Calculated properties

r²SCAN-D4//PBE0-D3(BJ) gives the gas-phase reaction NiHI → Ni + HI (remark: not checked against measurements; spin-orbit coupling is treated only roughly; a ground state's spin is unsure) a 298 K reaction enthalpy of 227.9 kJ/mol.